Calculated properties

sodium tin nitride NaSnN [P6_3mc], (20-21) surface by r2SCAN+rVV10 (remark: may be polar) → γ_surf 1.01 J/m^2
Cd4Ta3SbO14 [R-3m] by HSE06 → average volume per atom 12.7 Å^3/atom
YSiTe3 [P-1] by r2SCAN → bulk modulus K 14 GPa
intermetallic Nb2CoOsSn2 [I-42d], (100) surface, nonmagnetic calculation by PBEsol → γ_surf 2.03 J/m^2
Ba8Sr7Pb(O2)16 [P1] by r2SCAN → net magnetic moment μ 0.00 μB per atom
cobalt platinum silicide Co3Pt4Si [Cmmm] by r2SCAN → theoretical density 14.75 g/cm^3, energy relative to the most stable decomposition products 86 meV/atom, energy of cohesion 5.48 eV per atom, density of states at the Fermi level 0.54 per eV per atom
intermetallic KHfTa16Bi2 [P4mm] by r2SCAN+rVV10 → average volume per atom 19.8 Å^3/atom
LiAgSiS3 [C222_1] by r2SCAN+rVV10 → formation energy from the elements -0.82 eV per atom
Hf10SnO21 [P-1] by HSE06 → calculated bandgap 3.22 eV
perovskite YTiO3 [Pnma] by r2SCAN → G 84 GPa, Young's modulus of elasticity 219 GPa
titanium aluminum nitride Ti2Al3N [P6_3/mmc] by PBEsol → net magnetic moment μ 0.00 μB per atom
AgAl2PS6 [Fdd2] by HSE06 → net magnetic moment μ 0.00 μB per atom